First-principles data

## Ba5Ga6 [Cmmm]
DFT-r2SCAN results
shortest Ga–Ga distance: 2.58 Å
nearest-neighbour Ba–Ga distance: 3.49 Å

## monoclinic C14H10Cl2Cu2N4 [P2_1/c]
r2SCAN+rVV10 results
nearest-neighbour C–H distance: 1.08 Å
nearest-neighbour C–N distance: 1.33 Å
shortest C–C distance: 1.38 Å
nearest-neighbour Cu–N distance: 1.93 Å
nearest-neighbour Cu–Cl distance: 2.29 Å

## tetragonal Zr3Rh2Zn intermetallic [P4/mmm]
DFT-r2SCAN results
nearest-neighbour Zr–Rh distance: 2.83 Å
nearest-neighbour Zr–Zn distance: 2.88 Å

## tetragonal ScMnCoB2 (scandium manganese cobalt boride) [I-4m2]
DFT-r2SCAN results
shortest B–B distance: 1.83 Å
nearest-neighbour Co–B distance: 2.17 Å
nearest-neighbour Mn–B distance: 2.17 Å
nearest-neighbour Sc–B distance: 2.58 Å

## tetragonal Rb4Mg3Br10 (rubidium magnesium bromide) [I4/mmm]
r2SCAN+rVV10 results
nearest-neighbour Mg–Br distance: 2.61 Å
nearest-neighbour Rb–Br distance: 3.38 Å

## alpha-NaVO(PO4)
r2SCAN+U results
nearest-neighbour P–O distance: 1.54 Å
nearest-neighbour V–O distance: 1.65 Å
nearest-neighbour Na–O distance: 2.26 Å

## HgCdSe2 [Cm]
r2SCAN+rVV10 results
nearest-neighbour Cd–Se distance: 2.64 Å
nearest-neighbour Hg–Se distance: 2.66 Å

## C24H16F4N2O4 [P-1]
r2SCAN+rVV10 results
nearest-neighbour H–O distance: 1.07 Å
nearest-neighbour C–H distance: 1.08 Å
nearest-neighbour C–O distance: 1.22 Å
nearest-neighbour C–N distance: 1.33 Å
nearest-neighbour C–F distance: 1.34 Å
shortest C–C distance: 1.38 Å

## orthorhombic Rb2CuAuO4 (rubidium copper gold oxide) [Amm2]
DFT-r2SCAN results
nearest-neighbour Cu–O distance: 1.83 Å
nearest-neighbour Au–O distance: 2.00 Å
nearest-neighbour Rb–O distance: 2.78 Å

## MgV2Pt9 [P4/mmm]
DFT-r2SCAN results
nearest-neighbour V–Pt distance: 2.69 Å
shortest Pt–Pt distance: 2.74 Å
nearest-neighbour Mg–Pt distance: 2.75 Å

## NaInThBr6 [P-31c]
r2SCAN+rVV10 results
nearest-neighbour Th–Br distance: 2.85 Å
nearest-neighbour Na–Br distance: 2.93 Å
nearest-neighbour In–Br distance: 3.23 Å

## Na3ErSc2Se6 [C2/m]
DFT-r2SCAN results
nearest-neighbour Sc–Se distance: 2.73 Å
nearest-neighbour Er–Se distance: 2.82 Å
nearest-neighbour Na–Se distance: 2.94 Å

## Hf6CuTe2 [P-62m]
DFT-r2SCAN results
nearest-neighbour Hf–Cu distance: 2.61 Å
nearest-neighbour Hf–Te distance: 2.94 Å

## BaSr10Ca6 [P-31m]
DFT-r2SCAN results
nearest-neighbour Sr–Ca distance: 3.90 Å
shortest Sr–Sr distance: 4.03 Å
nearest-neighbour Ba–Ca distance: 4.25 Å

## triclinic C10H20MnO12 [P-1]
r2SCAN+U+rVV10 results
nearest-neighbour H–O distance: 0.97 Å
nearest-neighbour H–C distance: 1.08 Å
nearest-neighbour C–O distance: 1.26 Å
nearest-neighbour Mn–O distance: 2.15 Å

## monoclinic K1 P1 Se4 Sr1 [P2_1/m]
r2SCAN+rVV10 results
nearest-neighbour P–Se distance: 2.20 Å
nearest-neighbour Sr–Se distance: 3.10 Å
nearest-neighbour K–Se distance: 3.35 Å